Computed values

We ran DFT (r2SCAN) on the C<sub>Si</sub>-Cl<sub>C</sub> associate in 4H-SiC (on the hexagonal site of C and the quasi-cubic site of Si, net spin 0 μB at charge +3 and 1 μB at charge +2, in a metastable form at charge +2) (remark: such values missed their lab check) and found that its emission width at 0 K (electron capture at charge +3) is 0.39 eV.
We ran DD-r2SCAN on Mn<sub>Zr</sub> in baddeleyite (ZrO<sub>2</sub>) (net spin 4 μB at charge -1 and 5 μB at charge -2) (remark: the host also self-traps holes; such values missed their lab check) and found that its emission width at 0 K (hole capture at charge -2) is 0.52 eV.